Computed values

- Bi1 In1 Se2 (R-3m): r2SCAN+rVV10 DOS(E_F) 0.027 per eV per atom
- C3 Cs1 Mn1 N3 S3 (P2_1/c): r²SCAN electron m* (∥ a) 9.1 m₀
- Mg1 Sc1 Zr1 (P4/nmm): r²SCAN average Bader volume of Sc 16.2 Å^3, average Bader volume of Mg 25.1 Å^3, average Bader volume of Zr 28.8 Å^3
- Ir1 La1 Si2 (Cmcm): r²SCAN shear modulus of elasticity 55.4 GPa, modulus of elasticity 145 GPa, ν 0.31, calculated density 8.26 g/cm^3, bulk modulus 128 GPa, A^U 0.21
- YCrFe11 (Imm2): r²SCAN yttrium 4d occupation number per atom 2.4, barycentre of the filled part of the Y 4d band referenced to the Fermi energy -2.43 eV, chromium 3d occupation number per atom 4.9, barycentre of the filled part of the Cr 3d band referenced to the Fermi energy -2.92 eV, iron 3d occupation number per atom 6.7, barycentre of the filled part of the Fe 3d band referenced to the Fermi energy -2.61 eV
- ZrTa3V8 (P3m1): r²SCAN (remark: metallic, and in good metals electrons carry most of the heat) Pugh's ductility index (B/G) 5.77, longitudinal speed of sound 4.99 km s⁻¹, transverse sound velocity 1.87 km s⁻¹, v_m 2.13 km s⁻¹, T_D 255 K, minimum phonon thermal conductivity 0.79 W m⁻¹ K⁻¹
- palmierite-type Ba3Nb2O8 (R-3m): HSE theoretical VBM–CBM gap 6.14 eV
- B6 Cr2 Nd1 (Immm): r²SCAN C11 416 GPa, C12 78.9 GPa, C13 74.4 GPa, C22 358 GPa, C23 134 GPa, C33 491 GPa
- B5 Be2 O11 Y1 (Pna2_1): r²SCAN V_zz(Y) -7.98 ×10²¹ V/m², asymmetry parameter of the electric field gradient at Y 0.87
- Bi2 In1 Te4 (R-3m): r2SCAN+rVV10 intraband plasma frequency 2.53 eV, v_F,rms 4.17 ×10⁵ m/s, ρλ 33.5 ×10⁻¹⁶ Ω m², smallest intraband plasma frequency 2.29 eV, ω_p,max 2.94 eV, resistivity–mean free path product along the best axis 24.8 ×10⁻¹⁶ Ω m²
- Nd3 O12 Sb5 (I-43m): r²SCAN oxygen 2p occupation number per atom 5.0, VBM-referenced center of mass of the occupied O 2p partial DOS -2.70 eV
- Am2 Li1 O6 Ru1 (P2_1/c): r²SCAN magnetic moment on the americium atom 5.23 Bohr magnetons, magnetic moment on the ruthenium atom -1.36 Bohr magnetons
- F8 Mn1 Na2 Tl1 (C2/m): r2SCAN+U m_e* along b 2.9 m₀, effective mass of electrons at an angle of 3° to the normal of the ab plane 3.0 m₀, electron effective mass in a direction tilted 3 degrees from the a axis 12 m₀
- WC-type VN (P-6m2): r²SCAN abs(C_Q) for N 0.071 MHz, highest ν_NQR(N) 0.053 MHz
- Bi2 Cu1 O6 Ru1 (P2_1/c): r2SCAN+U largest sphere-integrated spin magnetisation 1.39 Bohr magnetons, avg. spin splitting (VBM − 1 eV to VBM) 0.041 eV, average spin splitting in the lowest 1 eV of unoccupied states 0.030 eV, min E(other magnetic orders) − min E(altermagnetic orders) 11 meV per magnetic atom
- As1 Ba1 Ca1 I1 (R3m): r2SCAN+rVV10 electron DOS effective mass 1.1 m₀, effective density of states in the conduction band at 300 K 3e+19 per cm³, energy separation between the two lowest conduction bands 1.77 eV, m_h* 3.0 m₀, hole density-of-states effective mass 4.6 m₀, valence band effective density of states N_v at 300 K 2.5e+20 per cm³
- V3O7(OH) (P21/m): r2SCAN+rVV10 hole density-of-states effective mass 7.3 m₀, valence band effective density of states N_v at 300 K 4.9e+20 per cm³, energy spacing of the two uppermost valence bands 0.00 eV
- Sc5Ga2Sb (I4/mcm): r²SCAN shortest Ga–Ga distance 2.74 Å, distance between the nearest scandium and gallium atoms 2.83 Å, distance between the nearest scandium and antimony atoms 3.06 Å
- L1₂-ordered Pt3Ag: r²SCAN unscreened Drude ħω_p 6.56 eV, localised surface plasmon Q factor (−ε_1/ε_2) for 633 nm light 1.0, α_s (opaque sample) 23 %, VLT (10 nm film) 21 %, average interband contribution to Im(ε) in the 800–2500 nm range 58
- H8 Lu1 N4 Rb1 (C2/c): r²SCAN electron effective mass 0.47 m₀
- Ca2LaNi6Zn9 (P6/mmm): r²SCAN Ca 3d PDOS at E_F (states/eV/Ca atom) 0.63, La 5d PDOS at E_F (states/eV/La atom) 0.89, La 4f PDOS at E_F (states/eV/La atom) 0.11, Ni 3d PDOS at E_F (states/eV/Ni atom) 0.69, Zn 3d PDOS at E_F (states/eV/Zn atom) 0.014
- B2 Mn1 Ni5 O10 (Pmc2_1): HSE theoretical single-spin-channel band gap 3.76 eV
- Fe1 Mn2 N4 Ru1 (P1): r²SCAN nitrogen 2p occupation number per atom 4.2, barycentre of the filled part of the N 2p band referenced to the Fermi energy -5.45 eV
- Cu2 Ga1 S1 Se2 (Cc): r²SCAN DOS(E_F) 0.50 per eV per atom